compound	system	functional	bond length d_Ge–O in the product for the bond formed in the reaction [Å]	bond length d_Ge–H in the product for the bond formed in the reaction [Å]
Ge(110), with one H on each top Ge atom	etch step (*Ge)(*GeH)2Ge(NH2) + H2O(g) → (*Ge)(*GeH)Ge(NH2)(OH) + *GeH2 (H2O breaking the Ge-Ge chain bond), 1.36 nm² cell	r2SCAN+rVV10	1.81	1.53